Computed values

An O atom (bonded to 3 In and 1 Ga; 3.63 Å from the defect) at interstitial H (charge -1; as H on metal; nearest metals Zn at 1.6 Å, Ga at 1.7 Å, Zn at 3.0 Å, Ga at 3.2 Å and In at 3.3 Å) in a-InGaZnO₄ (cooling rate 3 K/ps) was studied in DFT-r2SCAN (remark: not checked against measurements; a learned potential made the glass; usually not the lowest form at this charge; without the cell's charged background, about 0.2 eV higher per unit of positive charge; with the core hole its sign may differ), where its initial-state O 1s binding-energy shift (relative to its element's mean in the defect-free film) equals 0.33 eV and its initial-state O 1s binding-energy shift (relative to the same atom without the defect) equals -0.15 eV.
Within DFT-r2SCAN, an O atom (bonded to 4 In; 3.27 Å from the defect) at interstitial H (charge -1; as a hydroxyl; nearest metals Ga at 2.7 Å, Zn at 2.7 Å, In at 2.8 Å, In at 3.0 Å and In at 3.2 Å) in amorphous In-Ga-Zn oxide (In:Ga:Zn = 10:1:1) (remark: not checked against measurements; a learned potential made the glass; it may ionize in a larger cell; metals trap two of the electrons, and in HSE06 such forms are almost never as stable as charge +1; includes a lasting rearrangement of the glass; without the cell's charged background, about 0.2 eV higher per unit of positive charge; with the core hole its sign may differ) is found to have an initial-state O 1s binding-energy shift (relative to its element's mean in the defect-free film) of 0.35 eV and an initial-state O 1s binding-energy shift (relative to the same atom without the defect) of 0.40 eV.
An O atom (neighbours Ga at 1.87 Å (which has 4 O), Zn at 1.96 Å (4 O), In at 2.07 Å (4 O); 3.14 Å from the defect) at interstitial H (charge -1; as H on metal; nearest metals Zn at 1.9 Å, In at 1.9 Å, Zn at 2.2 Å, Zn at 2.5 Å and Zn at 3.2 Å) in amorphous In-Ga-Zn oxide (In:Ga:Zn = 1:1:4) was studied in DFT-r2SCAN (remark: not checked against measurements; a learned potential made the glass; usually not the lowest form at this charge; includes a lasting rearrangement of the glass; without the cell's charged background, about 0.2 eV higher per unit of positive charge; with the core hole its sign may differ), where its initial-state O 1s binding-energy shift (relative to its element's mean in the defect-free film) equals -0.09 eV and its initial-state O 1s binding-energy shift (relative to the same atom without the defect) equals -0.56 eV.
Within DFT-r2SCAN, an O atom (bonded to 2 In and 1 Zn; 3.69 Å from the defect) at an O vacancy holding one H (charge +1; as H on metal; the missing O was bonded to 2 In and 2 Zn; nearest metals Zn at 2.2 Å, Zn at 2.3 Å, In at 2.3 Å, In at 2.6 Å and In at 3.0 Å) in amorphous In-Zn-O with In:Zn = 2:1 (remark: not checked against measurements; a learned potential made the glass; without the cell's charged background, about 0.2 eV higher per unit of positive charge; with the core hole its sign may differ) is found to have an initial-state O 1s binding-energy shift (relative to its element's mean in the defect-free film) of -0.08 eV and an initial-state O 1s binding-energy shift (relative to the same atom without the defect) of 0.04 eV.
An O atom (bonded to 3 Ga; 2.08 Å from the defect) at interstitial H (charge -1; as a hydroxyl; nearest metals Ga at 2.4 Å, Ga at 2.4 Å, Ga at 2.9 Å, Ga at 3.3 Å and Ga at 3.4 Å) in amorphous Ga2O3 was studied in DFT-r2SCAN (remark: not checked against measurements; a learned potential made the glass; metals trap two of the electrons; includes a lasting rearrangement of the glass; without the cell's charged background, about 0.2 eV higher per unit of positive charge; with the core hole its sign may differ), where its initial-state O 1s binding-energy shift (relative to its element's mean in the defect-free film) equals 0.38 eV and its initial-state O 1s binding-energy shift (relative to the same atom without the defect) equals 0.12 eV.
Within DFT-r2SCAN, an O atom (bonded to 2 Ga and 1 Zn; 2.91 Å from the defect) at an O vacancy with one H 2.2 Å away (charge -1; as H on metal; the missing O was bonded to 2 Ga and 1 Zn; the metals nearest to the vacant site are Ga at 1.4 Å, Ga at 1.6 Å, Zn at 2.4 Å, Ga at 2.7 Å and Zn at 3.1 Å) in amorphous Ga-Zn-O with Ga:Zn = 5:1 (remark: not checked against measurements; a learned potential made the glass; metals trap two of the electrons; without the cell's charged background, about 0.2 eV higher per unit of positive charge; with the core hole its sign may differ) is found to have an initial-state O 1s binding-energy shift (relative to its element's mean in the defect-free film) of 0.13 eV and an initial-state O 1s binding-energy shift (relative to the same atom without the defect) of -0.14 eV.
An O atom (bonded to 2 Ga and 1 Zn; 2.84 Å from the defect) at an O vacancy (charge 0; the missing O was bonded to 3 Ga; nearest metals Ga at 1.5 Å, Ga at 1.7 Å, Ga at 2.5 Å, Ga at 3.3 Å and Ga at 3.5 Å) in amorphous In-Ga-Zn oxide (In:Ga:Zn = 1:4:1) was studied in DFT-r2SCAN (remark: not checked against measurements; a learned potential made the glass; with the core hole its sign may differ), where its initial-state O 1s binding-energy shift (relative to its element's mean in the defect-free film) equals -0.42 eV and its initial-state O 1s binding-energy shift (relative to the same atom without the defect) equals 0.12 eV.
Within DFT-r2SCAN, an O atom (bonded to 2 In and 2 Zn; 3.80 Å from the defect) at an O vacancy (charge 0; the missing O was bonded to 1 In, 1 Ga and 1 Zn; nearest metals In at 1.8 Å, Ga at 2.5 Å, Zn at 2.6 Å, Zn at 2.7 Å and In at 3.3 Å) in amorphous In-Ga-Zn-O (In:Ga:Zn = 3:2:1) (remark: not checked against measurements; a learned potential made the glass; it may ionize in a larger cell; with the core hole its sign may differ) is found to have an initial-state O 1s binding-energy shift (relative to its element's mean in the defect-free film) of 0.06 eV and an initial-state O 1s binding-energy shift (relative to the same atom without the defect) of -0.02 eV.